First-principles data

compound & space group & theory & energy of formation [eV/atom] \\
\hline
MgSrF$_2$ & R$\bar{3}$m & vdW-DF3-opt1 & -2.48 \\
AuAg$_2$Sn & P4/mmm & N12 & -0.11 \\
K2MgZn2Se4 & C2/m & LDA & -1.06 \\
chalcopyrite magnesium germanium arsenide & - & r2SCAN & -0.37 \\
V$_6$Ga$_2$C & Immm & r2SCAN & -0.35 \\
HfNiGe & Pnma & PBEsol & -0.81 \\
Co2RuAl3 & P4/mmm & mBEEF & -0.74 \\
Ge$_2$C$_3$ & I$\bar{4}$m2 & MACE-MPA-0 (machine-learned potential) & 0.66 \\